PBEsol on HSE06 geometries run on monoclinic zirconia, Al(Zr) center, charge 0, spin 1/2, about C1 symmetry, nucleus: Zr with 7 O at 2.04 to 2.30 Å, 4.77 Å from the atom with the most spin (remark: a lower, rearranged state exists) finished: quadrupolar coupling constant of ⁹¹Zr = -27.9 MHz, Voronoi spin population of the atom = 0.001 electrons
PBEsol on HSE06 geometries run on monoclinic HfZrO₄ (HZO) [Pc, monoclinic], Va(Hf) center, polar orthorhombic phase, Hf and Zr in alternate (001) planes, charge -3, spin 1/2, about C1 symmetry, nucleus: Zr with 7 O at 2.03 to 2.31 Å, 4.14 Å from the atom with the most spin (remark: this charge is never the stable one) finished: quadrupolar coupling constant of ⁹¹Zr = 24.3 MHz, Voronoi spin population of the atom = 0.009 electrons